Calculated properties

| Compound | System | Theory | Remark | Sm incorporation energy from bixbyite Sm2O3 with monoclinic ZrO2 formed [eV per Sm] | ΔE_vac(doped) − ΔE_vac(undoped) with ΔE_vac taken as dopant-side face minus far face [eV] |
|---|---|---|---|---|---|
| a free-standing (100) film of 6 cation layers cut from polar orthorhombic (Pca21) ZrO2 | polar axis c, 1×2 cell, bare, doped with 2 Sm for Zr and 1 O vacancy per 51 Å² cell, dopants in the second cation layer | r2SCAN on r2SCAN+rVV10 geometries | not checked against measurements | 0.630 | -0.43 |